{"compound": "tetragonal indium telluride (In₂Te)", "space_group": "I4/mmm", "experiment": "In2Te (phase not stated): formation enthalpy = -19 kcal/mol (298 K)", "method": "r2SCAN+rVV10", "formation energy [eV per atom]": -0.13}
{"compound": "monoclinic strontium mercury oxide (SrHg₂O₂)", "space_group": "C2/m", "method": "r2SCAN+rVV10", "formation energy [eV per atom]": -1.48}
{"compound": "tetragonal lithium zinc iodide", "space_group": "I4̄2m", "method": "r2SCAN+rVV10", "formation energy [eV per atom]": -1.06}
{"compound": "As2O5", "space_group": "P212121", "experiment": "formation enthalpy = -924.9 kJ/mol (orthorhombic, 298.15 K)", "method": "r2SCAN+rVV10", "formation energy [eV per atom]": -1.26}
{"compound": "orthorhombic rubidium tin bromide", "space_group": "Imma", "method": "r2SCAN+rVV10", "formation energy [eV per atom]": -1.30}
{"compound": "trigonal BaTe₂O₆", "space_group": "P312", "method": "r2SCAN+rVV10", "formation energy [eV per atom]": -1.61}
{"compound": "tetragonal lithium aluminum phosphide (Li₃AlP₂)", "space_group": "P4̄m2", "method": "r2SCAN+rVV10", "formation energy [eV per atom]": -0.81}
{"compound": "NiAs-type CoSb", "space_group": "P63/mmc", "experiment": "formation enthalpy = -41.8 kJ/mol (hexagonal, 298 K)", "method": "DFT (PBEsol)", "formation energy [eV per atom]": -0.21}
{"compound": "trigonal barium strontium indium phosphide (BaSrIn₄P₄)", "space_group": "P3̄m1", "method": "DFT (PBE)", "formation energy [eV per atom]": -0.62}
{"compound": "cubic Li-La-Pb compound LiLa₂Pb", "space_group": "Fm3̄m", "method": "DFT (PBEsol)", "formation energy [eV per atom]": -0.35}
{"compound": "3R-Nb₂CS₂", "method": "r2SCAN+rVV10", "formation energy [eV per atom]": -1.02}
{"compound": "Nb4Mo3Pd", "space_group": "Im-3m", "method": "r2SCAN+rVV10", "formation energy [eV per atom]": -0.14}
{"compound": "orthorhombic yttrium scandium gallium germanide (Y₄ScGaGe₂)", "space_group": "Cmcm", "method": "DFT (r2SCAN)", "formation energy [eV per atom]": -0.80}
{"compound": "MAX-phase Ti₂GeC", "method": "DFT (PBEsol)", "formation energy [eV per atom]": -0.90}
{"compound": "monoclinic antimony(III) oxide", "space_group": "P2₁/m", "experiment": "Sb4O6 (senarmontite, Fd-3m): formation enthalpy = -344.3 kcal/mol (298 K)", "method": "HSE06+D3", "formation energy [eV per atom]": -1.28}
{"compound": "orthorhombic cesium metaarsenite", "space_group": "Pbcm", "method": "DFT (r2SCAN)", "formation energy [eV per atom]": -1.62}
{"compound": "hexagonal lutetium manganese carbide (LuMnC₂)", "space_group": "P6₃/mmc", "system": "NM calculation", "method": "DFT (r2SCAN)", "formation energy [eV per atom]": -0.18}
{"compound": "tetragonal ytterbium ruthenium silicide (YbRu₂Si₂)", "space_group": "I4/mmm", "method": "DFT (r2SCAN)", "formation energy [eV per atom]": -0.86}
{"compound": "CoSBr", "space_group": "Pmmn", "method": "r2SCAN+rVV10", "formation energy [eV per atom]": -0.50}
{"compound": "Pd2AsTe3Se3", "space_group": "R3", "method": "DFT (LDA)", "formation energy [eV per atom]": -0.26}
{"compound": "BaAl2S4", "space_group": "I422", "method": "DFT (r2SCAN)", "formation energy [eV per atom]": -1.73}
{"compound": "tetragonal strontium gallium telluride (SrGa₂Te₄)", "space_group": "I422", "method": "DFT (r2SCAN)", "formation energy [eV per atom]": -0.88}
{"compound": "tetragonal thorium beryllium silicide (ThBeSi)", "space_group": "I4₁md", "method": "DFT (PBEsol)", "formation energy [eV per atom]": -0.64}
{"compound": "monoclinic Zr₂Se₂S", "space_group": "C2/m", "method": "DFT (r2SCAN)", "formation energy [eV per atom]": -1.67}